Computed values

trimethylsilylated α-cristobalite SiO2(101) (2.4 OSiMe3/nm², 2.4 OH/nm²), S atom (bonded to C and Si of the surface) of reacted atomic S (turned into CH3S (with CH3 from the slab, on Si)), coverage 0.61 per nm² by r²SCAN+rVV10 (remark: one of several forms of this termination; other products may be lower) -> distance from adsorbate S to the bonded surface C atom 1.83 angstrom, distance from adsorbate S to the bonded surface Si atom 2.15 angstrom, vertical offset Δz from the highest non-H atom of the pre-adsorption surface -0.8 angstrom